We ran optB88-vdW on MgCdHgTe$_{3}$ (P$\bar{4}$m2) and found that its calculated largest eigenvalue gap in the neighborhood of the Fermi level is 0.511 eV and its calculated energy of the lowest unoccupied state relative to the highest occupied state is 0.511 eV.

When the (010) face of Y$_{2}$IrNi (Amm2) (11.6 Å thick film) is calculated with r²SCAN, the surface energy is 1.47 J m⁻².